Ge, Li at a substitutional site, -3 charge state, Li relaxes to an interstitial-like position next to the vacated site | r²SCAN (remark: rough, as its electronic state depends on the k-points; rough, as an atom is too loosely held to be harmonic; sensitive to a small gap between the defect's levels) | Li–Ge bond-stretching force constant k (2 closest Ge among the neighbours of Li and of its original site) 2.6 eV/Å² | longitudinal spring constant between lithium and its 3rd nearest germanium atom among the neighbors of its relaxed and initial positions 2.5 eV/Å² | radial force constant for the 4th to 6th shortest Li–Ge contacts (counting Ge atoms neighbouring Li or its unrelaxed site) 1.6 eV/Å² | k_stretch(Li–Ge) for the 7th closest Ge to Li among those adjacent to it or to its initial site 0.5 eV/Å² | radial force constant for the 8th to 9th shortest Li–Ge contacts (counting Ge atoms neighbouring Li or its unrelaxed site) 0.4 eV/Å² | k_stretch(Li–Ge) for the 10th closest Ge to Li among those adjacent to it or to its initial site 0.2 eV/Å²
O-site Cl dopant in amorphous InGaZnO (In/Ga/Zn = 10/1/1), threefold O site in the pristine host, with Ga at 1.84 Å and In at 2.04 and 2.14 Å | HISS (remark: a learned potential made the glass; not checked against measurements; one site in one model; includes a lasting rearrangement of the glass) | ΔE_rxn of O vacancy filling (½Cl₂ reference, charge 0 → +1, EF = EC, negative when favored) -1.44 eV | ΔE_rxn of O vacancy filling (½Cl₂ reference, charge +2 → +1, EF = EC, negative when favored) -2.02 eV
reaction Mo(CH3NCH2)* → Mo* + CH3NCH2* on Mo/N-terminated β-Mo2N(001) | RPBE//rev-vdW-DF2 (remark: the barrier may be too low, as DFT didn't follow the whole path) | activation energy from the adsorbed reactant 0.67 eV
amorphous In-Ga-Zn oxide (In:Ga:Zn = 5:1:3), In atom (with a share of the trapped electrons; neighbours O at 2.17, 2.19 and 2.27 Å; nearest metal Zn at 2.76 Å; 1.35 Å from the defect) at an O vacancy (charge 0; the missing O was bonded to 2 In and 2 Zn; nearest metals In at 1.4 Å, Zn at 1.8 Å, Zn at 2.6 Å, In at 2.6 Å and Zn at 3.1 Å) | LAK ΔSCF on r2SCAN geometries (remark: not checked against measurements; a learned potential made the glass) | In 3d BE shift vs. mean In BE of the defect-free film 0.06 eV
amorphous InGaZnO4, O atom (bonded to 1 In, 1 Ga and 2 Zn; 2.85 Å from the defect) at an O vacancy holding one H (charge -1; as H on metal; the missing O was bonded to 2 In, 1 Ga and 1 Zn; nearest metals Zn at 1.6 Å, Ga at 2.2 Å, In at 2.4 Å, Ga at 3.1 Å and In at 3.3 Å) | r²SCAN (remark: such values missed their lab check; a learned potential made the glass; metals trap two of the electrons, and in HSE06 such forms are almost never as stable as charge +1) | ¹⁷O quadrupole coupling C_Q (eQV_zz/h) 2.64 MHz | ηQ 0.47
first intermediate in the aqueous cleavage of the Si-N bond of Si(NHSiH3)(NH2)2-NH2 (a cluster model of silicon nitride) by F⁻, 3 further explicit waters, etchant at 1 mol/L, associative path; at this point: adduct | ωB97M-V/SMD//B3LYP-D4 | Wiberg index of the scissile Si–N bond to the leaving group 0.61 | IAO-derived charge of the silicon center 1.74 e | IAO charge q(N) of the leaving atom -1.01 e | Si–F Wiberg index for the newly created bond 0.40
(2×1) Si(100) with Cl on every dimer atom, one each, etch step (*Si)SiCl3 + *Si-Cl → *Si-*Si + SiCl4(g) (SiCl4 leaving, with a neighbour's Cl; once the site has reacted with 2 Cl2), lateral cell area of 1.18 nm² | rev-vdW-DF2//r2SCAN+rVV10 (remark: r2SCAN+rVV10 missed its lab check on desorption; includes the strain of a crowded layer) | reaction energy to the separated products -0.60 eV
Ni_4 on the α-cristobalite SiO₂(101) surface, surface F concentration 4.9 nm⁻², lowest-energy structure found, unreacted with the surface | PBEsol (remark: the same calculation in r2SCAN+rVV10 missed its lab check) | energy per atom relative to the bulk metal 2.58 eV | mean adsorption energy per atom relative to free atoms (positive = exothermic) 2.88 eV
a free-standing (-101) film of 8 cation layers cut from monoclinic (P21/c) ZrO2, with 3 × (O replaced by NH) on each face per 35 Å² cell | PBEsol on r2SCAN+rVV10 geometries (remark: not checked against measurements; sensitive to the arrangement of H) | absolute vacuum-level difference between the two surfaces 0.00 eV
restructured a-Si₃N₄ with NH₂ and NH groups after adsorption of 1.7 HCl molecules per nm², lateral cell area of 1.16 nm² | r2SCAN+rVV10 (remark: a rebuilt layer, which a real surface needn't reach; from a provisional projection; one patch of a glass that a learned potential made) | mean ICOHP for Cl-Si pairs where the added Cl binds to 1 Si -7.37 eV | average covalent bond order ICOBI between Cl and Si for newly added Cl bonded to 1 Si 0.83
reaction Ru(chd)(CO)3* + O* → Ru(chd)(CO)2* + CO2* on Ru(0001), chd: 1,3-cyclohexadiene | optB88-vdW//rev-vdW-DF2 (remark: this method puts whole depositions too far uphill) | surface reaction energy ΔE, each adsorbate in its own cell 0.82 eV
Ti-doped t-HfO₂ (P42/nmc, 6.25% Ti on cation sites), εxx = εyy = +3% referred to the polar phase's (111) plane, this phase's own lowest-energy orientation, one SQS realization, Hf₃₀Ti₂O₆₄ | PBEsol (remark: the same calculation in r2SCAN+rVV10 missed its lab check; the tetragonal cell is distorted, and is tetragonal only on average) | average low-frequency dielectric constant at constant strain 38.9 | static ε^S33 in the film frame, fourfold axis at ~55° to the film normal 27.6 | smallest eigenvalue of the static εr tensor at zero strain change 20.1 | second-largest principal static permittivity at constant strain 34.9 | highest principal static relative permittivity at constant strain 61.7
wurtzite AlN with Mg on 12.5% of the cation sites and Mo on 4.17% of the cation sites, stress-free, one quasi-random Al40Mg6Mo2N48 cell | HSE06 (remark: the same calculation in r2SCAN+rVV10 missed its lab check) | squared thickness-mode coupling factor k_t² 10.3 %
α-Ga2O3 (R-3c), P on O's site | r2SCAN with HSE06 band edges (remark: an unsure finite-size correction; the host's gap may be too narrow; this method missed its lab check) | (7+/5+) level relative to the valence band maximum 1.78 eV | (7+/5+) level's depth below the conduction band minimum 2.86 eV
isolated W adatom on W(110) with 0.25 ML of Cu substituted into the surface layer | r2SCAN+rVV10 (remark: the added element's arrangement is assumed) | nearest-neighbor W distance at the saddle point of the minimum-barrier hop 2.34 Å | saddle-point height over the outermost atom of the clean surface, lowest-energy hopping path 1.72 Å | Bader charge at the transition state of the lowest-barrier hop -0.03 e | abs(μ_spin) on the adatom (Hirshfeld, easiest-hop saddle) 0.00 μ_B
a-InGaZnO (In:Ga:Zn = 1:3:2), Zn atom (bonded to 4 O; 3.77 Å from the defect) (the higher in coupling of 2 such) at an O vacancy holding two H (charge 0; as two H on metals; the missing O was bonded to 2 Ga and 1 Zn; nearest metals Ga at 1.7 Å, Zn at 2.0 Å, Ga at 2.0 Å, Ga at 3.1 Å and In at 3.4 Å) | LAK on r2SCAN geometries (remark: such values missed their lab check; a learned potential made the glass) | ⁶⁷Zn NMR quadrupolar coupling parameter C_Q 23.2 MHz
zinc-blende GaAs (F-43m), O migration by the interstitial mechanism, path: the lowest for long-range travel, charge 0 | PBEsol (remark: the same calculation in r2SCAN missed its lab check) | activation volume for migration (positive when the barrier increases with pressure) 0.6 Å3 | lowest slope of migration energy vs. tensile biaxial strain in the (001) plane among hop orientations -19 meV/% | dE_m/dε for in-plane biaxial strain, (001) plane (ε > 0 in tension, max. over orientations) 30 meV/% | lowest (signed) strain coefficient of the migration energy among orientations, under uniaxial tension along [110] -9 meV/% | largest (most positive) strain coefficient of the migration energy among orientations, under uniaxial tension along [110] 33 meV/%
m-ZrO₂ (space group P21/c) with substitutional Nb at 12.5% of cation sites and N at 6.25% of anion sites, zero stress, one Zr₂₈Nb₄O₆₀N₄ special quasirandom structure (SQS) | r2SCAN+rVV10 (remark: not checked against measurements) | calculated Eg (counting any defect levels) 3.13 eV
Σ43 (335)[1-10] symmetric tilt grain boundary in fluorite CoSi2 | r²SCAN | smallest distance between two Co atoms 2.55 Å | closest Co-Si approach 2.20 Å | smallest distance between two Si atoms 2.33 Å
6-atom Cu cluster on bare bixbyite In2O3(111), lowest-energy structure found, unreacted with the surface | HSE06+D3(BJ)//r2SCAN+rVV10 (remark: the same calculation in r2SCAN+rVV10 missed its lab check; rests on an intact structure that is metastable against reacting with the surface) | energy required to break up into separate 4- and 2-atom clusters on the surface 0.81 eV
formation of [GeH₃]⁻ together with rearranged [NiPr₂]⁺ by electron impact on GeH₃(NiPr₂)(g) | r2SCAN-D4//ωB97X-D3(BJ) (remark: not checked against measurements) | thermodynamic threshold energy at 0 K 6.30 eV
rutile SnO₂ (P4₂/mnm), substitutional N on the O site, charge +1, spin 1, about Cs symmetry, nucleus: Sn with 5 O at 1.99 to 2.06 Å and 1 N at 2.43 Å, 2.43 Å from the atom with the most spin | DD-PBE0 on HSE06 geometries (remark: this charge is never the stable one; the isotropic part lacks core polarization) | a_iso(¹¹⁹Sn) 293 MHz | axial component b of the tin-119 hyperfine tensor (A∥ = A_iso + 2b) -6.99 MHz
an O vacancy near the interface of Si4O5N2 on Si(001), 0.3 Å into the amorphous Si4O5N2 from interface 1, total charge 0, reaction: Si-Si + NH3 → Si-NH2 + H-Si | r²SCAN (remark: one path at one site in one model; an end point may not be fully relaxed; not checked against measurements) | energy of the initial state with respect to the neutral site plus free NH₃ -0.21 eV | EFS − E(site⁰) − E(NH₃, gas) -0.91 eV
SiN:H (Si-rich, amorphous, H content 13 at.%, model Si₅₂N₅₆H₁₆), reaction Si-Si + HF → Si-F + H-Si of one molecule with one Si-Si bond, at one 2.44 Å bond picked for a low product, with the attacked Si bonded to 3 N and 1 Si, and the leaving Si to 3 N and 1 Si at angles of 90°, 114° and 119° to the bond | transition-state theory on r2SCAN+rVV10 (remark: not checked against measurements; the glass is a bond-switching model; may be several orders of magnitude too high; the highest of 2 saddles; a higher saddle may lie on the way; no tunnelling or back reaction) | log10 of the reaction rate constant k in s⁻¹ at 25 °C, starting from the molecular precursor state beside the bond 5.6 | log10 of the rate in s⁻¹, normalized per bond, at the equilibrium gas loading for 1 bar and 25 °C -15.1